Calculated properties

One impact of a neutral 25 eV H atom on clean MgO(100) (incident along the normal, on a line that passes 1.09 Å from O at the top and 1.11 Å from Mg at the top, slab at 0 K, depths below the host's highest atom, negative above it) was studied in r²SCAN molecular dynamics (remark: one trajectory, not a mean), where its distance between the projectile and the closest atom at time 5.8 fs equals 1.07 Å, its distance between the projectile and the closest atom at time 6.7 fs equals 1.12 Å, its distance between the projectile and the closest atom at time 13.2 fs equals 1.61 Å, its distance between the projectile and the closest atom at time 18.4 fs equals 0.80 Å, its distance between the projectile and the closest atom at time 20.2 fs equals 1.24 Å and its distance between the projectile and the closest atom at time 27.8 fs equals 1.48 Å.

One impact of a neutral 25 eV Ar atom on clean TiN(100) (incident along the normal, on a line that passes 1.08 Å from N at the top and 1.12 Å from Ti 0.2 Å below the top, slab at 0 K, depths below the host's highest atom, negative above it) was studied in r²SCAN molecular dynamics (remark: one trajectory, not a mean), where its distance between the projectile and the closest atom at time 38.5 fs equals 1.96 Å, its distance between the projectile and the closest atom at time 65.5 fs equals 2.44 Å, its distance between the projectile and the closest atom at time 88 fs equals 2.84 Å, its distance between the projectile and the closest atom at time 107.6 fs equals 3.04 Å, its distance between the projectile and the closest atom at time 140.7 fs equals 3.26 Å and its distance between the projectile and the closest atom at time 158.7 fs equals 3.40 Å.

Within r²SCAN molecular dynamics, one impact of a neutral 25 eV Kr atom on two-dimensional MoS2 monolayer (incident along the normal, on a line that passes 1.44 Å from S at the top and 1.89 Å from S at the top, slab at 0 K, depths below the host's highest atom, negative above it) (remark: one trajectory, not a mean) is found to have a distance between the projectile and the closest atom at time 1.3 fs of 3.83 Å, a distance between the projectile and the closest atom at time 9.8 fs of 3.24 Å, a distance between the projectile and the closest atom at time 18.5 fs of 2.69 Å, a distance between the projectile and the closest atom at time 27.4 fs of 2.24 Å, a distance between the projectile and the closest atom at time 37.6 fs of 2.07 Å and a distance between the projectile and the closest atom at time 54.3 fs of 2.27 Å.

Within r²SCAN molecular dynamics, one impact of a neutral 25 eV Ar atom on Si(110) with one chemisorbed hydrogen atom on every atop site (incident along the normal, aimed at a point 0.1 Å from the highest Si atom, on a line that passes 0.91 Å from H 1.2 Å above the top and 0.10 Å from Si at the top, slab at 0 K, depths below the host's highest atom, negative above it) (remark: one trajectory, not a mean) is found to have a distance between the projectile and the closest atom at time 1.2 fs of 2.97 Å, a distance between the projectile and the closest atom at time 7.1 fs of 2.38 Å, a distance between the projectile and the closest atom at time 13.1 fs of 1.96 Å, a distance between the projectile and the closest atom at time 19.7 fs of 2.09 Å, a distance between the projectile and the closest atom at time 26.9 fs of 1.59 Å and a distance between the projectile and the closest atom at time 28.4 fs of 1.56 Å.

Within r²SCAN molecular dynamics, one impact of a neutral 50 eV Ar atom on aminated monoclinic HfO2(001), with 3.8 bridging NH2 and 3.8 bridging OH per nm², after adding 3.8 HF per nm² (incident along the normal, on a line that passes 0.12 Å from F 0.3 Å above the top and 1.94 Å from Hf 0.8 Å below the top, slab at 0 K, depths below the host's highest atom, negative above it) (remark: one trajectory, not a mean) is found to have a distance between the projectile and the closest atom at time 0.8 fs of 3.00 Å, a distance between the projectile and the closest atom at time 5 fs of 2.67 Å, a distance between the projectile and the closest atom at time 9.2 fs of 2.26 Å, a distance between the projectile and the closest atom at time 13.4 fs of 1.66 Å, a distance between the projectile and the closest atom at time 17.8 fs of 1.32 Å and a distance between the projectile and the closest atom at time 18.8 fs of 1.33 Å.

Within r²SCAN molecular dynamics, one impact of a neutral 25 eV Ar atom on hydroxylated α-cristobalite SiO2(101) surface (4.9 ≡Si–OH per nm²) with HCl added at 4.9 per nm² (incident along the normal, on a line that passes 1.69 Å from H 0.7 Å above the top and 1.79 Å from O at the top, slab at 0 K, depths below the host's highest atom, negative above it) (remark: one trajectory, not a mean) is found to have a distance between the projectile and the closest atom at time 36.9 fs of 2.07 Å, a distance between the projectile and the closest atom at time 43.1 fs of 2.15 Å, a distance between the projectile and the closest atom at time 66.5 fs of 1.64 Å, a distance between the projectile and the closest atom at time 147.5 fs of 1.85 Å, a distance between the projectile and the closest atom at time 210.5 fs of 2.58 Å and a distance between the projectile and the closest atom at time 277.7 fs of 3.31 Å.

One impact of a neutral 25 eV He atom on bare W(100) (incident along the normal, on a line that passes 1.21 Å from W at the top and 1.58 Å from W at the top, slab at 0 K, depths below the host's highest atom, negative above it) was studied in r²SCAN molecular dynamics (remark: one trajectory, not a mean), where its distance between the projectile and the closest atom at time 12.8 fs equals 1.37 Å, its distance between the projectile and the closest atom at time 15.2 fs equals 1.41 Å, its distance between the projectile and the closest atom at time 54.7 fs equals 1.49 Å, its distance between the projectile and the closest atom at time 69.3 fs equals 1.09 Å, its distance between the projectile and the closest atom at time 106.1 fs equals 1.62 Å and its distance between the projectile and the closest atom at time 210.7 fs equals 1.55 Å.

Within r²SCAN molecular dynamics, one impact of a neutral 50 eV Ar atom on amorphous Si3N4 bearing fluorine and NH in a rearranged geometry (incident at 75° from the normal, on a line that passes 0.80 Å from H 0.7 Å above the top and 1.53 Å from N at the top, slab at 0 K, depths below the host's highest atom, negative above it) (remark: one trajectory, not a mean; a learned potential made the glass) is found to have a distance between the projectile and the closest atom at time 27.3 fs of 2.28 Å, a distance between the projectile and the closest atom at time 31.9 fs of 2.65 Å, a distance between the projectile and the closest atom at time 41.2 fs of 2.91 Å, a distance between the projectile and the closest atom at time 54.8 fs of 1.60 Å, a distance between the projectile and the closest atom at time 67.2 fs of 2.55 Å and a distance between the projectile and the closest atom at time 78.4 fs of 3.64 Å.

One impact of a neutral 5 eV F atom on free monolayer of h-BN (incident along the normal, on a line that passes 0.71 Å from B at the top and 0.73 Å from N at the top, slab at 0 K, depths below the host's highest atom, negative above it) was studied in r²SCAN molecular dynamics (remark: one trajectory, not a mean), where its distance between the projectile and the closest atom at time 115 fs equals 1.31 Å, its distance between the projectile and the closest atom at time 156.8 fs equals 1.70 Å and its distance between the projectile and the closest atom at time 198.7 fs equals 1.62 Å.